Q: What does PBEsol give for Sr2ZnF6 in I4/mmm?
A: The formation enthalpy is -3.30 eV per atom.

Q: What does vdW-DF-C09 give for rhombohedral BaTiO<sub>3</sub> in R3m, no. 160?
A: The formation enthalpy is -3.63 eV per atom.
Measurements on BaTiO3 (P4mm) find a formation enthalpy of -394.8 kcal/mol.

Q: What does r2SCAN+rVV10 give for PdPtGe<sub>2</sub>S<sub>6</sub> in Cm, no. 8?
A: The formation enthalpy is -0.50 eV per atom.

Task: estimate the HSE06 result for Fe<sub>3</sub>Pt<sub>2</sub>Ni in P3m1, no. 156.
Answer: formation enthalpy -0.18 eV per atom

Task: estimate the SCAN+rVV10 result for CaLa<sub>2</sub>TiP<sub>4</sub> in P2/m, no. 10 (remark: doubtful: it includes the strain energy of another functional's geometry).
Answer: formation enthalpy -1.39 eV per atom

Task: estimate the r²SCAN result for ZnVPO<sub>6</sub> in Cm, no. 8.
Answer: formation enthalpy -2.19 eV per atom

Task: estimate the r²SCAN result for CuAuSn in I4/mmm.
Answer: formation enthalpy -0.07 eV per atom

Task: estimate the rVV10 result for C<sub>11</sub>H<sub>15</sub>AuCl<sub>2</sub>N<sub>2</sub>O<sub>2</sub> in P1, no. 1 (remark: doubtful: the cell isn't fully relaxed).
Answer: formation enthalpy -0.27 eV per atom